* Al31Ge16BS16 (P2): r²SCANh mean atomic volume 21 Å³/atom
* Li2CaTiO4 (I-42m): derived from HSE06, and from the study of self-trapping (r²SCAN, with the carrier's self-interaction removed), with any spin-orbit correction computed band gap (including any spin-orbit correction) minus the self-trapped electron level depth 4.29 eV
* Ca3Ni3Ga8 (Immm), (001) surface, slab: large: the study of adsorption in BEEF-vdW (on RPBE's structures) BEEF-vdW ensemble spread of the H* binding energy 0.05 eV, BEEF-vdW ensemble spread in ΔE_ads(CO) 0.15 eV, BEEF-vdW ensemble uncertainty in the adsorption energy difference between H and CO 0.15 eV
* MnFe4 (Fmmm), (001) surface: RPBE RPBE adsorption energy of O -1.48 eV, RPBE adsorption energy of C 1.68 eV, RPBE adsorption energy of C relative to that of O 3.163 eV
* MnPd3Te8 (C2/m): r²SCAN+rVV10 theoretical density 7.74 g/cm^3, energy relative to competing phases 18 meV per atom, cohesive energy 3.42 eV/atom, D(EF) 0.48 per eV per atom
* (001) Ca2CdAs2 surface (Cmc2_1): r²SCAN+rVV10 (remark: may be polar) surface energy per unit area 0.9 J/m2
* (10-1) Ca16HfGe15O48 surface (P-1): DFT (r2SCAN) surface energy per unit area 1.3 J/m2
* cubic GeTe (Fm-3m), (100) surface: DFT (r2SCAN) molecular CH4 adsorption energy (DFT, r2SCAN) -0.15 eV
* PrNbO4 (C2/c): HSE06 (on a learned potential's structures, which DFT didn't relax again where its forces were small, with any size correction from that potential's own relaxations, and in HSE06's lattice) (remark: here with no correction for the supercell's size) HSE06 hybrid-functional 3D percolation barrier for oxygen vacancy hopping 0.89 eV
* Ba2MgB6O12 (R-3): DFT (r2SCAN) net magnetization 0.0 μ_B/atom
* Tl2ZnSnS4 (I-42m): hybrid DFT (HSE06) computed bandgap 1.3 eV
* (0001) BaTa2V2O11 surface (R-3m): r²SCAN+U IP 5.6 eV
* CuAu-ordered silver indium selenide (P-4m2): DFT (r2SCAN) theoretical density 5.64 g/cm^3, energy relative to competing phases 12 meV per atom, cohesive energy 3.11 eV/atom; vs measured: AgInSe2 (I-42d): cohesive energy = 3.122 eV per atom (mass spectrometry); AgInSe2 (chalcopyrite, I-42d): density = 5.81 g/cm³ (X-ray)
* AgCuHgGeTe4 (I-4), interstitial H: a hydrogen-like model (on r²SCAN's band mass) (remark: a hydrogen-like estimate) donor ionization energy 0.01 eV, deepest defect energy level (above the VBM or below the CBM, whichever is closer) 0.01 eV
* Mg2Al2Te2S3 (P-3m1): r²SCAN+rVV10 theoretical density 3.49 g/cm^3, energy relative to competing phases 34 meV per atom, cohesive energy 3.98 eV/atom
* kesterite-type Cu2ZnSiTe4: hybrid DFT (HSE06) computed direct gap Eg^dir 1.48 eV, computed band gap with SOC 1.05 eV; vs measured: Cu2ZnSiTe4 (stannite, I-42m): band gap = 1.47 eV (300 K, direct); Cu2ZnSiTe4 (tetragonal, I-42m): band gap = 1.47 eV